Formula; Symmetry; System; Theory; Result
Cu2SnGeAs4; I-4; -; r²SCAN; "field gradient Vzz (Sn) -0.66 ×10²¹ V/m²; field gradient's asymmetry (Sn) 0.00; field gradient Vzz (Ge) 0.64 ×10²¹ V/m²; field gradient's asymmetry (Ge) 0.00; quadrupole coupling size (Ge) 3.03 MHz; highest NQR line (Ge) 0.505 MHz"
RaIn2O4; P21/m; -; r²SCAN; "electron mass (along a) 0.27 m_e; electron mass (along b) 0.28 m_e; electron mass (normal to the ab plane) 0.33 m_e"
Cs2S6Sc2U; C2/m; -; r2SCAN+rVV10; "sizes of spin moments (with spin-orbit coupling, U) 1.75 μB; net spin moment (with spin-orbit coupling) 1.89 μB per formula unit"
Ba2LaNaS4; P2/m; -; r2SCAN+rVV10; distance to the next valence band 0.00 eV
BiNbZr3; C2/m; -; r²SCAN; "interband ε2 (3 eV) 18; interband ε2 (5 eV) 11"
AgO4Y2; I4/mmm; -; r²SCAN; "shear modulus 41.5 GPa; Young's modulus 114 GPa; Poisson ratio 0.37; density 6.25 g/cm³; hydrostatic bulk modulus 140 GPa; universal anisotropy index 28"
CaCl3Cu; C2/c; -; HSE; calculated band gap 4.0 eV
CeDyS3; Pnma; -; r²SCAN; "elastic constant (C44) 43.8 GPa; elastic constant (C55) 41.9 GPa; elastic constant (C66) 50.4 GPa"
Au2In3PdY3; P-62m; -; r²SCAN; "permittivity at 633 nm (ε1) 0.67; permittivity at 633 nm (ε2) 17"
Ba2GaMnSe5; Cmc21; -; r2SCAN+rVV10; net magnetic moment 0.4 μB/atom
Cs2B4O5(OH)4·H2O; P-1; -; r²SCAN; formation energy -2.0 eV/atom
Ba2F2Te2Zn; P-4m2; -; r2SCAN+rVV10; calculated band gap 1.9 eV
Fe4PdV; F-43m; -; r²SCAN; "unscreened plasma energy of free electrons 3.74 eV; lowest plasmon 9.26 eV; plasmonic quality −ε1/ε2 at 633 nm 0.01; sunlight absorbed by an opaque piece 37 %; daylight through a 10 nm film 18 %; mean interband ε2 from 800 to 2500 nm 53"
C13H10F2N2O3; P-1; -; r2SCAN+rVV10; volume 10 Å³/atom
B2Rh5SnZn2; P4/mbm; -; r²SCAN; "states at the Fermi level per eV per atom of its element (Rh 4d) 0.32; states at the Fermi level per eV per atom of its element (Zn 3d) 0.004; states at the Fermi level per eV per atom of its element (Sn 5s) 0.005; states at the Fermi level per eV per atom of its element (Sn 5p) 0.14; states at the Fermi level per eV per atom of its element (B 2p) 0.10"
Mn4Co3; R-3; -; r²SCAN; elastic constant (C15) 20.5 GPa
Ru5SiV2; Pbam; Ru-99 Moessbauer spectrometry; r²SCAN; mean isomer shift against Ru metal -0.09 mm/s
B5Be6Ca3FO16; P63/m; -; r²SCAN; "shear modulus 90.5 GPa; Young's modulus 227 GPa; Poisson ratio 0.25; density 3.10 g/cm³; hydrostatic bulk modulus 154 GPa; universal anisotropy index 0.51"
Cl6K2RhTl; R-3; -; r2SCAN+rVV10; calculated band gap 1.8 eV
pyrite P2Pt; -; -; r²SCAN; "mean Bader charge (Pt) -0.17 e; mean Bader charge (P) 0.09 e"
Au2Ca3Ge3; Cmcm; -; r²SCAN; "mean Bader charge (Ca) 1.40 e; mean Bader charge (Au) -1.12 e; mean Bader charge (Ge) -0.65 e"
Cu2SbTi; P4/mmm; -; r²SCAN; "permittivity at 633 nm (ε1) 4.6; permittivity at 633 nm (ε2) 18"
Co3Mn3Si2; R3m; -; r²SCAN; "resistivity times mean free path along worst axis 41.8 ×10⁻¹⁶ Ω m²; spin polarisation of current 100 %"
F15ScZr3; R-3c; -; r²SCAN; "bulk over shear modulus 1.86; longitudinal sound speed 6.35 km/s; transverse sound speed 3.55 km/s; mean sound speed 3.95 km/s; Debye temperature 510 K; minimum lattice thermal conductivity 1.4 W/(m K)"